DFT results

| crystal | symmetry | functional | shear modulus [GPa] | Young's modulus [GPa] |
|---|---|---|---|---|
| monoclinic Ba₃Sn₂P₄ | #14 | r2SCAN+rVV10 | 25 | 64 |
| Tm4HfN5 | I4/m | DFT-r2SCAN | 160 | 381 |
| rhombohedral TbDy₃Al₈ | #160 | DFT-r2SCAN | 67 | 160 |
| Cu3VTe2Se2 | Cmm2 | r2SCAN+rVV10 | 24 | 59 |
| orthorhombic CsLuZnSe₃ | #63 | r2SCAN+rVV10 | 21 | 51 |
| orthorhombic ScCoSi | #62 | DFT-PBEsol | 84 | 212 |
| tetragonal ScHfSb | #129 | DFT-r2SCAN | 41 | 108 |
| orthorhombic BaCdO₂ | #62 | DFT-r2SCAN | 40 | 105 |
| orthorhombic PbNd₄Te₃ | #65 | DFT-r2SCAN | 32 | 80 |
| rhombohedral Li₆MgGa₂ | #166 | r2SCAN+rVV10 | 24 | 57 |
| orthorhombic Sc₃ZrN₄ | #65 | DFT-PBEsol | 175 | 417 |
| Ta3SiN4 | Pm-3m | DFT-r2SCAN | 91 | 247 |
| monoclinic AgSn₂Se₃ | #12 | r2SCAN+rVV10 | 22 | 58 |
| monoclinic Hg₂CdTe₃ | #9 | r2SCAN+rVV10 | 13 | 36 |
| LiPd6As | P4/mmm | DFT-r2SCAN | 32 | 89 |
| CrVW2O8 | C2/m | r2SCAN+U | 113 | 292 |
| rhombohedral Ni₇MnS₁₆ | #148 | DFT-r2SCAN | 65 | 157 |
| Sc3Se4 | C2/m | r2SCAN+rVV10 | 44 | 106 |
| Ca2GaSnN | P21/m | DFT-r2SCAN | 36 | 88 |
| trigonal MgCd₇O₈ | #156 | DFT-r2SCAN | 19 | 54 |
| Ca5Sb2Te2 | C2/m | DFT-r2SCAN | 16 | 41 |
| orthorhombic Ga₄As₂O₉ | #55 | DFT-r2SCAN | 59 | 150 |
| cubic LiPdPt₆ | #225 | DFT-r2SCAN | 83 | 223 |
| Ba5Ga5Sb | P-6m2 | DFT-r2SCAN | 22 | 55 |
| tetragonal Co₃Pt₄ | #139 | DFT-r2SCAN | 97 | 257 |
| Ca5Ge3H | I4/mcm | DFT-r2SCAN | 33 | 80 |
| orthorhombic La₅IrSb₂ | #62 | DFT-r2SCAN | 25 | 66 |
| tetragonal ZrGeSb | #129 | r2SCAN+rVV10 | 82 | 197 |
| tetragonal In₅Bi₃ | #140 | DFT (LDA) | 9 | 26 |
| tetragonal LaIr₂B₂C | #139 | DFT-r2SCAN | 79 | 213 |
| tetragonal Fe₆AlGe | #123 | DFT-r2SCAN | 66 | 175 |
| ZrGe3 | Cmcm | r2SCAN+rVV10 | 75 | 183 |